Computed values

KRh$_4$S$_8$ (C2/m); DFT (r2SCAN); formation energy: -0.70 eV/atom
K$_4$PtAs$_2$ (R$\bar{3}$m); r2SCAN+rVV10; formation energy: -0.51 eV/atom
ScNbCo$_4$ (F$\bar{4}$3m); DFT (r2SCAN); formation energy: -0.11 eV/atom
Nb$_5$V$_2$ (I4/mmm); DFT (r2SCAN); formation energy: 0.03 eV/atom
Ce2Th3O9 (I-4m2); r2SCAN+U; formation energy: -4.07 eV/atom
Ti$_3$VGa$_2$ (Cmmm); DFT (r2SCAN); formation energy: -0.41 eV/atom
AgCrF$_4$ (P2$_1$/c); r2SCAN+U; formation energy: -2.43 eV/atom
V$_3$W$_3$Ge$_2$ (R32); DFT (r2SCAN); formation energy: -0.22 eV/atom
Li$_2$CaCrO$_4$ (I$\bar{4}$2m); r2SCAN+U; formation energy: -2.47 eV/atom
CrFe$_4$Pd$_{15}$ (P4/mmm); DFT (r2SCAN); formation energy: -0.15 eV/atom
Li$_3$AuGa$_2$ (I4$_1$/amd); DFT (r2SCAN); formation energy: -0.49 eV/atom
Hf2Zn3Al (P63/mmc); DFT (r2SCAN); formation energy: -0.36 eV/atom
Tl4Y3NpS8 (R-3m); r2SCAN+rVV10; formation energy: -1.67 eV/atom
Ca$_2$Ir$_4$CuGe$_3$ (P$\bar{4}$m2); DFT (r2SCAN); formation energy: -0.60 eV/atom
Ti$_8$CoAl$_2$ (Immm); DFT (r2SCAN); formation energy: -0.20 eV/atom
Na$_2$YPaTe$_4$ (P2/m); r2SCAN+rVV10; formation energy: -1.31 eV/atom